Relaxed structures from a DFT study of Sr on Al's site in Ga3AlP4 (P-43m)

They can include metastable forms and reference structures, such as a clean host or a free molecule. Learned potentials proposed many of the starting structures, and made any amorphous part.

A periodic cell (Al5Ga18P24Sr, charge -1), relaxed in r2SCAN:
48
Lattice="-5.4595 -5.4595 5.4595 -5.4595 5.4595 5.4595 -5.4595 0 -10.9189" pbc="T T T"
P -6.793 1.315 -6.863
Al -5.427 0.008 -5.505
Ga -8.148 2.663 -5.488
Sr -10.926 -5.356 -5.434
Ga -8.127 -2.661 -5.437
P -6.756 -1.303 -4.095
P -9.551 1.353 -4.093
P -9.289 -3.831 -3.829
Ga -2.786 0.015 -2.797
Ga -10.899 -2.666 -2.669
Ga -5.458 -2.723 -2.72
Ga -13.611 -0.045 -2.745
Ga -8.187 -0.002 -2.735
Ga -10.938 2.656 -2.675
P -4.081 -1.376 -1.374
P -6.821 1.376 -1.389
P -9.541 4.071 -1.372
P -6.793 -4.071 -1.304
P -9.564 -1.29 -1.307
P -12.297 1.319 -1.302
Al -5.448 0.013 -0.067
Ga -8.188 -2.69 -0.002
Ga -8.19 2.714 -0.003
Al -10.933 0.012 0.067
P -9.583 -4.068 1.301
P -6.816 -1.29 1.305
P -4.079 1.32 1.301
P -12.299 -1.379 1.37
P -9.559 1.378 1.385
P -6.84 4.069 1.366
Ga -10.923 -2.725 2.715
Ga -5.479 -2.668 2.664
Ga -8.194 -0.002 2.73
Ga -2.774 -0.048 2.745
Ga -5.442 2.659 2.671
Ga -13.591 0.014 2.791
P -7.072 -3.845 3.83
P -3.925 3.87 3.91
P -4.129 -1.371 4.125
P -9.62 -1.31 4.091
P -6.829 1.352 4.087
Ga -8.246 -2.669 5.427
Al -10.952 0.003 5.502
Al -5.463 0.002 5.46
Ga -8.239 2.656 5.477
P -6.796 -1.372 6.793
P -9.589 1.312 6.858
P -7.017 3.849 7.018

A periodic cell (Al5Ga18P24Sr, charge +1), relaxed in r2SCAN with forces of up to 0.21 eV/Å left:
48
Lattice="-5.4595 -5.4595 5.4595 -5.4595 5.4595 5.4595 -5.4595 0 -10.9189" pbc="T T T"
P -6.82 1.298 -6.838
Ga -8.143 -2.578 -5.469
Ga -8.183 2.614 -5.459
Al -5.413 0.022 -5.445
P -6.796 -1.283 -4.064
P -9.617 1.36 -4.083
P -9.216 -3.616 -3.62
Ga -5.474 -2.707 -2.714
Ga -8.231 0.028 -2.715
Ga -2.731 0.033 -2.714
Ga -11.031 2.717 -2.724
Ga -5.508 2.731 -2.732
Ga -11.044 -2.611 -2.618
P -4.099 -1.366 -1.385
P -6.862 1.378 -1.369
P -9.607 4.071 -1.367
P -6.805 -4.06 -1.296
P -9.581 -1.291 -1.288
P -12.371 1.336 -1.322
Al -5.493 -0.03 -0.056
Ga -8.216 -2.704 0.035
Sr -15.61 0.02 0.049
Ga -8.237 2.717 -0.006
Al -10.972 0.041 0.054
P -4.097 1.299 1.276
P -6.885 4.094 1.338
P -9.569 -4.065 1.378
P -12.365 -1.353 1.352
P -6.855 -1.327 1.353
P -9.596 1.382 1.385
Ga -5.595 2.597 2.584
Ga -5.54 -2.724 2.714
Ga -8.242 -0.01 2.725
Ga -2.748 -0.049 2.677
Ga -13.611 -0.013 2.863
P -3.841 3.667 3.664
P -6.832 -4.084 4.069
P -9.603 -1.364 4.08
P -4.132 -1.36 4.073
P -6.882 1.345 4.084
Ga -8.212 -2.76 5.385
Al -5.466 0.019 5.414
Al -10.923 -0.029 5.487
Ga -8.223 2.731 5.466
P -6.823 -1.376 6.75
P -9.599 1.367 6.821
P -6.873 4.04 6.827
Ga -8.177 0.005 8.085

A periodic cell (Al5Ga18P24Sr, charge +1, atomic moments summing to 1.1 μB), relaxed in r2SCAN with forces of up to 0.14 eV/Å left:
48
Lattice="-5.4595 -5.4595 5.4595 -5.4595 5.4595 5.4595 -5.4595 0 -10.9189" pbc="T T T"
P -9.558 -1.386 -6.817
P -6.809 1.295 -6.824
Al -5.434 -0.017 -5.468
Ga -8.115 -2.654 -5.434
Ga -8.148 2.629 -5.411
P -6.785 -1.319 -4.053
P -9.578 1.341 -4.073
P -4.141 1.383 -4.117
P -12.283 4.065 -4.092
P -9.255 -3.802 -3.724
Ga -2.825 -0.069 -2.786
Ga -13.58 -0.03 -2.781
Ga -5.472 -2.744 -2.703
Ga -8.213 -0.001 -2.711
Ga -10.962 2.723 -2.73
Ga -5.488 2.725 -2.719
Ga -10.968 -2.678 -2.628
P -6.844 1.366 -1.367
P -6.82 -4.078 -1.297
P -4.103 -1.405 -1.346
P -9.575 -1.314 -1.302
P -12.309 1.346 -1.336
P -9.565 4.05 -1.343
Al -5.473 -0.008 -0.058
Ga -8.216 -2.715 0.019
Ga -8.205 2.698 0.015
Al -10.943 0.023 0.051
P -6.859 -1.306 1.332
P -4.108 1.291 1.331
P -12.302 -1.376 1.372
P -9.574 1.369 1.395
P -6.842 4.066 1.376
Ga -5.468 -2.649 2.653
Ga -2.716 -0.061 2.703
Ga -5.514 2.62 2.679
Ga -13.598 -0.066 2.834
Ga -8.222 0.001 2.754
P -7.201 -3.782 3.776
P -3.822 3.741 3.814
P -9.632 -1.323 4.102
P -6.85 1.337 4.114
Sr -5.156 -5.13 5.145
Al -5.44 0 5.436
Ga -8.303 -2.672 5.503
Al -10.951 0.008 5.511
Ga -8.18 2.717 5.508
P -6.781 -1.394 6.777
P -9.569 1.34 6.862

A periodic cell (Al5Ga18P24Sr, charge +3), relaxed in r2SCAN with forces of up to 0.14 eV/Å left:
48
Lattice="-5.4595 -5.4595 5.4595 -5.4595 5.4595 5.4595 -5.4595 0 -10.9189" pbc="T T T"
P -9.568 -1.387 -6.8
P -6.801 1.291 -6.816
Sr -10.568 -5.112 -5.764
Ga -8.104 -2.65 -5.447
Al -5.418 -0.024 -5.442
Ga -8.157 2.634 -5.403
P -9.583 1.348 -4.071
P -12.281 4.077 -4.095
P -6.789 -1.315 -4.04
P -9.202 -3.761 -3.666
Ga -2.801 -0.109 -2.768
Ga -5.468 -2.741 -2.709
Ga -8.215 0.011 -2.72
Ga -10.967 2.729 -2.733
Ga -5.488 2.715 -2.712
Ga -10.984 -2.682 -2.628
P -6.851 1.365 -1.359
P -6.829 -4.058 -1.315
P -4.108 -1.402 -1.34
P -9.559 -1.309 -1.31
P -12.312 1.339 -1.342
P -9.574 4.042 -1.333
Al -5.482 -0.01 -0.054
Ga -8.209 -2.703 0.015
Ga -8.214 2.684 0.016
Al -10.951 0.014 0.051
P -6.874 -1.306 1.349
P -4.094 1.284 1.338
P -9.581 -4.053 1.357
P -12.304 -1.385 1.377
P -9.581 1.365 1.388
P -6.845 4.058 1.361
Ga -5.449 -2.65 2.657
Ga -2.715 -0.062 2.711
Ga -5.537 2.619 2.674
Ga -13.619 -0.107 2.829
Ga -8.226 0.011 2.759
P -7.216 -3.778 3.739
P -3.8 3.713 3.772
P -9.635 -1.321 4.083
P -6.855 1.341 4.115
Al -5.447 0.017 5.443
Ga -8.304 -2.688 5.492
Al -10.963 -0.003 5.498
Ga -8.176 2.73 5.505
P -6.791 -1.411 6.772
P -9.578 1.345 6.842
Ga -8.135 -0.008 8.13

A periodic cell (Al5Ga18P24Sr, atomic moments summing to 0.5 μB), relaxed in r2SCAN with forces of up to 0.20 eV/Å left:
48
Lattice="-5.4595 -5.4595 5.4595 -5.4595 5.4595 5.4595 -5.4595 0 -10.9189" pbc="T T T"
P -6.812 1.299 -6.839
Ga -8.139 -2.599 -5.461
Al -5.411 0.021 -5.461
Ga -8.179 2.629 -5.476
P -6.785 -1.282 -4.077
P -9.604 1.361 -4.091
P -9.202 -3.635 -3.635
Ga -5.482 -2.714 -2.714
Ga -8.235 0.017 -2.722
Ga -2.751 0.025 -2.732
Ga -11.014 2.706 -2.719
Ga -5.508 2.733 -2.733
Ga -11.019 -2.62 -2.627
P -4.101 -1.379 -1.385
P -6.857 1.367 -1.373
P -9.589 4.067 -1.368
P -6.798 -4.074 -1.288
P -9.598 -1.285 -1.287
P -12.356 1.335 -1.322
Al -5.481 -0.031 -0.062
Ga -8.217 -2.698 0.018
Sr -15.754 0.054 0.041
Ga -8.224 2.715 -0.005
Al -10.964 0.043 0.062
P -6.851 -1.324 1.343
P -4.116 1.298 1.277
P -6.875 4.088 1.347
P -9.573 -4.061 1.364
P -12.353 -1.359 1.354
P -9.591 1.386 1.391
Ga -5.56 2.606 2.603
Ga -5.532 -2.715 2.708
Ga -8.235 -0.01 2.73
Ga -2.755 -0.04 2.683
Ga -13.603 -0.007 2.848
P -3.849 3.702 3.704
P -6.89 -4.045 4.031
P -9.61 -1.357 4.087
P -4.121 -1.362 4.075
P -6.871 1.345 4.083
Ga -8.226 -2.743 5.406
Al -5.46 0.008 5.416
Al -10.922 -0.017 5.501
Ga -8.222 2.716 5.47
P -6.81 -1.368 6.75
P -9.588 1.359 6.838
P -6.893 4.019 6.851
Ga -8.165 -0.018 8.099

A periodic cell (Al5Ga18P24Sr, charge +2, atomic moments summing to 0.5 μB), relaxed in r2SCAN with forces of up to 0.12 eV/Å left:
48
Lattice="-5.4595 -5.4595 5.4595 -5.4595 5.4595 5.4595 -5.4595 0 -10.9189" pbc="T T T"
P -9.544 -1.363 -6.822
P -6.821 1.313 -6.827
Ga -8.095 -2.608 -5.46
Al -5.436 0 -5.45
Ga -8.164 2.623 -5.404
P -9.598 1.346 -4.067
P -6.784 -1.307 -4.041
P -9.212 -3.682 -3.653
Ga -2.81 -0.073 -2.775
Ga -8.216 0.017 -2.702
Ga -10.986 2.736 -2.741
Ga -5.494 2.72 -2.711
Ga -10.99 -2.632 -2.596
P -6.85 1.367 -1.356
P -6.816 -4.07 -1.301
P -4.1 -1.404 -1.35
P -9.565 -1.299 -1.279
P -12.317 1.337 -1.326
P -9.593 4.061 -1.347
Sr -15.861 0.229 -0.193
Al -5.48 -0.027 -0.052
Ga -8.207 -2.715 0.036
Ga -8.222 2.699 0.004
Al -10.95 0.028 0.069
P -4.1 1.282 1.318
P -9.586 -4.073 1.361
P -12.326 -1.363 1.38
P -6.845 -1.337 1.363
P -9.57 1.366 1.4
P -6.857 4.068 1.355
Ga -5.562 2.59 2.626
Ga -5.409 -2.68 2.671
Ga -2.704 -0.061 2.681
Ga -8.217 -0.009 2.752
Ga -10.92 2.718 2.754
Ga -13.61 -0.05 2.856
P -3.794 3.667 3.702
P -7.094 -3.863 3.836
P -9.616 -1.34 4.099
P -6.853 1.336 4.107
Al -5.445 0.004 5.431
Ga -8.282 -2.699 5.481
Al -10.948 -0.007 5.499
Ga -8.174 2.727 5.483
P -6.783 -1.396 6.771
P -9.557 1.337 6.825
P -6.821 4.076 6.799
Ga -8.112 -0.004 8.094

A periodic cell (Al5Ga18P24Sr, charge +2, atomic moments summing to 1.6 μB), relaxed in r2SCAN:
48
Lattice="-5.4595 -5.4595 5.4595 -5.4595 5.4595 5.4595 -5.4595 0 -10.9189" pbc="T T T"
P -9.574 -1.357 -6.803
P -6.794 1.318 -6.838
Ga -8.121 -2.649 -5.475
Al -5.436 -0.014 -5.464
Ga -8.115 2.631 -5.388
P -6.788 -1.328 -4.063
P -9.568 1.354 -4.073
P -9.271 -3.808 -3.783
Ga -13.567 0.027 -2.793
Ga -2.824 -0.05 -2.788
Ga -8.193 0.004 -2.721
Ga -10.918 2.703 -2.692
Ga -5.479 2.724 -2.714
Ga -10.95 -2.657 -2.649
P -6.841 1.372 -1.365
P -6.812 -4.06 -1.314
P -4.109 -1.384 -1.349
P -9.551 -1.314 -1.319
P -12.289 1.34 -1.322
P -9.558 4.072 -1.35
Ga -8.205 -2.712 0.012
Al -5.48 -0.001 -0.044
Ga -8.203 2.707 0.008
Al -10.922 0.008 0.053
P -9.594 -4.066 1.34
P -6.855 -1.312 1.341
P -4.099 1.318 1.334
P -12.291 -1.365 1.383
P -9.565 1.373 1.384
P -6.85 4.085 1.368
Ga -5.444 -2.646 2.667
Ga -8.215 0.009 2.743
Ga -2.752 -0.012 2.74
Ga -5.543 2.634 2.66
Ga -10.921 2.722 2.741
Ga -13.594 -0.043 2.821
P -7.15 -3.799 3.8
P -3.753 3.7 3.752
P -9.618 -1.317 4.09
P -6.853 1.354 4.113
Ga -8.29 -2.657 5.488
Al -10.959 0.002 5.488
Al -5.454 0.022 5.453
Ga -8.232 2.695 5.471
P -6.791 -1.378 6.782
P -9.594 1.332 6.853
P -6.95 3.952 6.948
Sr -10.736 0.086 10.716

A periodic cell (Al5Ga18P24Sr, charge +1, atomic moments summing to 1.1 μB), relaxed in r2SCAN with forces of up to 0.15 eV/Å left:
48
Lattice="-5.4595 -5.4595 5.4595 -5.4595 5.4595 5.4595 -5.4595 0 -10.9189" pbc="T T T"
Ga -8.195 -0.093 -8.178
P -9.581 -1.403 -6.774
P -6.83 1.323 -6.843
P -9.526 4.036 -6.833
Ga -8.06 -2.674 -5.489
Al -5.439 0.002 -5.498
Ga -8.201 2.698 -5.478
Al -10.922 -0.005 -5.437
P -12.258 -1.41 -4.106
P -6.747 -1.329 -4.071
P -9.543 1.336 -4.085
P -12.359 3.933 -3.996
P -9.11 -3.75 -3.669
Ga -2.814 -0.118 -2.822
Ga -13.64 -0.08 -2.698
Ga -8.172 -0.003 -2.734
Ga -10.923 2.659 -2.707
Ga -5.467 2.714 -2.732
Ga -10.927 -2.664 -2.61
P -6.815 1.359 -1.373
P -9.556 4.044 -1.354
P -6.788 -4.084 -1.316
P -4.081 -1.399 -1.331
P -9.533 -1.306 -1.302
P -12.269 1.299 -1.333
Ga -8.178 -2.721 0.005
Al -5.438 0.022 -0.033
Ga -8.182 2.694 0.005
Al -10.916 0.008 0.072
P -9.576 -4.085 1.324
P -6.821 -1.313 1.32
P -12.277 -1.407 1.358
P -4.072 1.32 1.373
P -9.537 1.362 1.393
P -6.812 4.04 1.367
Ga -5.404 -2.669 2.625
Ga -8.176 0 2.745
Ga -10.89 2.717 2.75
Ga -13.55 -0.116 2.829
Ga -5.425 2.7 2.753
P -7.244 -3.733 3.642
P -9.612 -1.32 4.084
P -6.811 1.339 4.104
Ga -8.299 -2.663 5.481
Al -10.941 -0.006 5.508
Ga -8.187 2.662 5.487
Sr -5.582 -4.905 5.571
P -9.547 1.3 6.849

A periodic cell (Al5Ga18P24Sr, charge +1), relaxed in r2SCAN with forces of up to 0.18 eV/Å left:
48
Lattice="-5.4595 -5.4595 5.4595 -5.4595 5.4595 5.4595 -5.4595 0 -10.9189" pbc="T T T"
P -9.573 -1.442 -6.772
P -6.851 1.321 -6.824
P -9.549 4.058 -6.824
Al -5.447 0.001 -5.495
Ga -8.225 2.707 -5.479
Sr -10.929 -4.688 -5.433
Ga -8.058 -2.708 -5.444
Al -10.914 -0.028 -5.445
P -12.253 -1.443 -4.12
P -6.752 -1.333 -4.059
P -9.55 1.328 -4.088
P -12.284 4.042 -4.065
P -9.114 -3.804 -3.63
Ga -2.827 -0.125 -2.843
Ga -13.638 -0.104 -2.707
Ga -8.182 -0.006 -2.736
Ga -10.937 2.689 -2.74
Ga -5.466 2.712 -2.742
Ga -10.93 -2.694 -2.601
P -12.269 1.309 -1.354
P -6.819 1.357 -1.375
P -6.782 -4.073 -1.286
P -4.083 -1.399 -1.337
P -9.541 -1.308 -1.307
P -9.561 4.034 -1.336
Ga -8.184 -2.708 0.01
Al -5.443 0.013 -0.037
Ga -8.183 2.683 0.009
Al -10.923 0.013 0.068
P -9.592 -4.073 1.3
P -6.828 -1.315 1.337
P -12.286 -1.402 1.362
P -4.098 1.315 1.384
P -9.543 1.359 1.401
P -6.813 4.037 1.361
Ga -5.429 -2.7 2.629
Ga -2.732 -0.109 2.731
Ga -8.18 -0.003 2.761
Ga -10.897 2.711 2.764
Ga -5.433 2.7 2.768
Ga -13.546 -0.134 2.861
P -7.249 -3.8 3.654
P -9.617 -1.327 4.083
P -6.814 1.331 4.114
Ga -8.311 -2.7 5.465
Al -10.93 -0.001 5.516
Ga -8.148 2.702 5.501
P -9.522 1.317 6.842

A periodic cell (Al5Ga18P24Sr, atomic moments summing to 0.5 μB), relaxed in r2SCAN with forces of up to 0.22 eV/Å left:
48
Lattice="-5.4595 -5.4595 5.4595 -5.4595 5.4595 5.4595 -5.4595 0 -10.9189" pbc="T T T"
Ga -8.193 -0.083 -8.181
P -9.494 3.978 -6.867
P -9.575 -1.41 -6.785
P -6.836 1.33 -6.834
Al -10.922 -0.016 -5.452
Al -5.463 -0.003 -5.5
Ga -8.192 2.685 -5.457
Ga -8.124 -2.712 -5.402
P -12.255 -1.409 -4.104
P -6.771 -1.329 -4.075
P -9.56 1.334 -4.083
P -12.329 3.99 -4.025
P -9.294 -3.926 -3.806
Ga -2.843 -0.1 -2.839
Ga -5.462 -2.739 -2.706
Ga -13.629 -0.083 -2.698
Ga -8.197 -0.017 -2.731
Ga -10.938 2.681 -2.708
Ga -5.487 2.727 -2.744
Ga -10.896 -2.717 -2.65
P -6.841 1.37 -1.382
P -6.802 -4.08 -1.3
P -4.094 -1.396 -1.337
P -9.574 -1.306 -1.312
P -12.296 1.334 -1.328
P -9.559 4.057 -1.349
Al -5.462 0.027 -0.058
Ga -8.208 -2.709 -0.013
Ga -8.201 2.706 0.009
Al -10.939 0.019 0.055
P -9.607 -4.076 1.302
P -6.847 -1.292 1.305
P -12.299 -1.378 1.371
P -4.094 1.309 1.351
P -9.562 1.37 1.394
P -6.816 4.048 1.372
Ga -5.438 -2.642 2.618
Ga -8.202 0.009 2.749
Ga -5.426 2.678 2.74
Ga -13.586 -0.052 2.827
P -7.343 -3.66 3.589
P -9.642 -1.306 4.092
P -6.826 1.339 4.107
Sr -5.606 -4.919 5.304
Ga -8.316 -2.645 5.494
Al -10.954 0.025 5.516
Ga -8.182 2.685 5.509
P -9.553 1.316 6.868

A periodic cell (Al5Ga18P24Sr, charge -1), relaxed in r2SCAN with forces of up to 0.11 eV/Å left:
48
Lattice="-5.4595 -5.4595 5.4595 -5.4595 5.4595 5.4595 -5.4595 0 -10.9189" pbc="T T T"
P -6.829 1.322 -6.864
Al -5.453 0.035 -5.49
Ga -8.194 2.676 -5.498
Ga -8.143 -2.634 -5.436
Sr -10.861 -5.307 -5.319
P -6.783 -1.268 -4.088
P -9.598 1.377 -4.094
P -9.25 -3.744 -3.747
Ga -2.81 0.026 -2.779
Ga -5.499 -2.7 -2.702
Ga -8.237 0.023 -2.731
Ga -10.993 2.669 -2.677
Ga -5.513 2.747 -2.74
Ga -10.943 -2.638 -2.65
P -4.12 -1.36 -1.367
P -6.869 1.389 -1.38
P -9.589 4.084 -1.367
P -6.813 -4.069 -1.278
P -9.601 -1.265 -1.284
P -12.333 1.322 -1.288
Al -5.494 0.019 -0.053
Ga -8.223 -2.682 0.01
Ga -8.237 2.73 0.005
Al -10.965 0.03 0.09
P -9.609 -4.051 1.323
P -6.86 -1.282 1.325
P -4.127 1.327 1.311
P -12.348 -1.365 1.377
P -9.599 1.4 1.409
P -6.883 4.077 1.375
Ga -5.533 -2.675 2.683
Ga -8.232 0.019 2.746
Ga -2.814 -0.05 2.741
Ga -5.49 2.672 2.684
Ga -13.613 0.019 2.822
P -7.063 -3.9 3.885
P -3.996 3.897 3.933
P -4.168 -1.364 4.134
P -9.654 -1.307 4.094
P -6.866 1.369 4.104
Ga -8.282 -2.682 5.415
Al -10.973 0.005 5.522
Al -5.503 0.006 5.47
Ga -8.283 2.67 5.483
P -6.839 -1.369 6.798
P -9.621 1.321 6.875
P -7.047 3.873 6.995
Ga -8.199 -0.047 8.187

A periodic cell (Al5Ga18P24Sr, charge -1), relaxed in r2SCAN with forces of up to 0.16 eV/Å left:
48
Lattice="-5.4595 -5.4595 5.4595 -5.4595 5.4595 5.4595 -5.4595 0 -10.9189" pbc="T T T"
P -6.821 1.312 -6.882
Al -5.465 -0.006 -5.522
Ga -8.172 2.662 -5.494
Ga -8.139 -2.703 -5.441
P -4.15 1.367 -4.183
P -6.774 -1.334 -4.104
P -9.564 1.333 -4.105
P -9.32 -3.895 -3.863
Ga -8.195 -0.017 -2.752
Ga -2.811 -0.019 -2.829
Ga -5.473 2.721 -2.762
Ga -10.893 -2.687 -2.685
Ga -10.944 2.627 -2.68
P -4.088 -1.388 -1.374
P -6.836 1.37 -1.41
P -9.565 4.056 -1.38
P -6.813 -4.08 -1.326
P -9.565 -1.311 -1.323
P -12.308 1.29 -1.313
Al -5.464 0.019 -0.084
Ga -8.197 -2.71 -0.008
Ga -8.203 2.703 -0.016
Al -10.94 -0.009 0.054
P -6.821 -1.291 1.282
P -4.09 1.316 1.299
P -12.308 -1.393 1.359
P -9.563 1.358 1.371
P -6.846 4.049 1.354
Ga -5.476 -2.669 2.64
Ga -2.791 -0.073 2.74
Ga -8.196 -0.015 2.722
Ga -10.918 2.72 2.729
Ga -5.437 2.667 2.688
Ga -13.606 -0.015 2.782
P -7.18 -3.769 3.711
P -4.006 3.928 3.992
P -4.141 -1.396 4.125
P -9.645 -1.309 4.076
P -6.831 1.336 4.081
Ga -8.277 -2.663 5.416
Sr -5.671 -5.25 5.463
Al -10.98 -0.003 5.485
Al -5.481 -0.02 5.459
Ga -8.249 2.629 5.47
P -6.82 -1.392 6.796
P -9.608 1.292 6.845
P -7.028 3.817 7.018
Ga -8.19 -0.072 8.186

A periodic cell (Al5Ga18P24Sr, charge -1), relaxed in r2SCAN with forces of up to 0.11 eV/Å left:
48
Lattice="-5.4595 -5.4595 5.4595 -5.4595 5.4595 5.4595 -5.4595 0 -10.9189" pbc="T T T"
P -6.799 1.322 -6.855
P -9.425 3.913 -6.935
P -9.576 -1.382 -6.777
Al -5.432 0.011 -5.501
Ga -8.149 2.67 -5.471
Ga -8.113 -2.675 -5.415
Al -10.916 -0.007 -5.44
P -12.253 -1.383 -4.102
P -6.745 -1.309 -4.081
P -9.54 1.344 -4.08
P -12.429 3.869 -3.916
P -9.262 -3.844 -3.798
Ga -2.787 -0.008 -2.797
Ga -10.879 -2.673 -2.652
Ga -5.448 -2.727 -2.7
Ga -13.613 -0.059 -2.711
Ga -8.178 -0.01 -2.724
Ga -10.925 2.652 -2.668
P -4.072 -1.378 -1.353
P -6.815 1.379 -1.386
P -9.538 4.065 -1.355
P -6.787 -4.071 -1.286
P -9.555 -1.291 -1.289
P -12.284 1.318 -1.291
Al -5.439 0.029 -0.058
Ga -8.18 -2.693 0.016
Ga -8.182 2.711 0.01
Al -10.922 0.015 0.084
P -9.581 -4.079 1.305
P -6.802 -1.279 1.307
P -4.07 1.327 1.326
P -12.289 -1.38 1.384
P -9.546 1.376 1.404
P -6.827 4.064 1.378
Ga -10.91 -2.726 2.721
Ga -5.464 -2.659 2.663
Ga -8.181 -0.006 2.747
Ga -5.428 2.668 2.705
Ga -2.759 -0.064 2.754
Ga -13.577 -0.005 2.818
P -7.139 -3.783 3.763
P -9.621 -1.301 4.105
P -6.817 1.346 4.106
Ga -8.253 -2.66 5.441
Sr -5.535 -5.22 5.474
Al -10.944 0.013 5.52
Ga -8.219 2.657 5.496
P -9.571 1.313 6.876

A periodic cell (Al5Ga18P24Sr, charge -1), relaxed in r2SCAN with forces of up to 0.11 eV/Å left:
48
Lattice="-5.4595 -5.4595 5.4595 -5.4595 5.4595 5.4595 -5.4595 0 -10.9189" pbc="T T T"
P -6.807 1.313 -6.876
Ga -8.113 -2.654 -5.456
Al -5.425 0.021 -5.511
Ga -8.163 2.663 -5.5
Sr -10.822 -5.209 -5.332
P -6.748 -1.293 -4.107
P -9.56 1.346 -4.104
P -9.169 -3.721 -3.708
Ga -2.787 -0.008 -2.804
Ga -5.47 2.723 -2.752
Ga -10.915 -2.652 -2.657
Ga -5.47 -2.724 -2.719
Ga -13.632 -0.068 -2.741
Ga -8.195 -0.008 -2.746
Ga -10.956 2.656 -2.7
P -4.092 -1.378 -1.377
P -6.831 1.369 -1.394
P -9.558 4.061 -1.38
P -6.783 -4.091 -1.296
P -9.571 -1.28 -1.299
P -12.304 1.313 -1.317
Al -5.457 0.011 -0.064
Ga -8.19 -2.7 -0.014
Ga -8.198 2.71 -0.01
Al -10.935 0.025 0.071
P -9.576 -4.072 1.3
P -6.825 -1.301 1.302
P -4.091 1.321 1.306
P -12.302 -1.386 1.359
P -9.561 1.38 1.391
P -6.841 4.058 1.359
Ga -5.495 -2.683 2.659
Ga -2.773 -0.067 2.72
Ga -8.2 -0.011 2.728
Ga -5.453 2.658 2.682
Ga -13.581 -0.017 2.804
P -7.059 -3.895 3.837
P -3.983 3.901 3.953
P -4.132 -1.382 4.112
P -9.621 -1.326 4.084
P -6.837 1.341 4.086
Ga -8.251 -2.698 5.408
Al -10.936 -0.006 5.509
Al -5.47 -0.01 5.455
Ga -8.239 2.659 5.466
P -6.813 -1.39 6.786
P -9.579 1.314 6.857
P -6.979 3.885 6.951

A periodic cell (Al5Ga18P24Sr, atomic moments summing to 0.5 μB), relaxed in r2SCAN with forces of up to 0.16 eV/Å left:
48
Lattice="-5.4595 -5.4595 5.4595 -5.4595 5.4595 5.4595 -5.4595 0 -10.9189" pbc="T T T"
P -6.831 1.308 -6.877
Ga -8.08 -2.639 -5.51
Al -5.432 0.023 -5.515
Ga -8.208 2.678 -5.521
Sr -10.745 -5.05 -5.205
P -6.756 -1.303 -4.097
P -9.568 1.34 -4.11
P -9.039 -3.624 -3.584
Ga -2.793 -0.03 -2.81
Ga -5.466 2.717 -2.755
Ga -8.194 0.011 -2.748
Ga -10.974 2.667 -2.738
Ga -10.964 -2.627 -2.627
P -4.095 -1.381 -1.379
P -6.83 1.371 -1.397
P -9.579 4.05 -1.385
P -6.786 -4.077 -1.307
P -9.555 -1.288 -1.306
P -12.302 1.299 -1.347
Al -5.459 0.006 -0.059
Ga -8.185 -2.704 0.008
Ga -8.198 2.704 -0.017
Al -10.937 0.023 0.065
P -9.581 -4.081 1.3
P -12.303 -1.404 1.336
P -6.818 -1.317 1.315
P -4.104 1.326 1.319
P -6.851 4.054 1.349
P -9.557 1.372 1.38
Ga -5.507 -2.728 2.663
Ga -2.78 -0.082 2.698
Ga -8.198 -0.021 2.723
Ga -10.909 2.731 2.736
Ga -5.467 2.673 2.692
Ga -13.549 -0.089 2.829
P -7.034 -3.971 3.866
P -4.058 3.969 3.999
P -4.145 -1.402 4.104
P -9.615 -1.336 4.074
P -6.844 1.334 4.077
Ga -8.257 -2.729 5.391
Al -5.477 -0.011 5.447
Al -10.936 -0.023 5.499
Ga -8.232 2.663 5.45
P -6.823 -1.404 6.773
P -9.577 1.315 6.836
P -6.951 3.929 6.891
Ga -8.201 -0.083 8.172
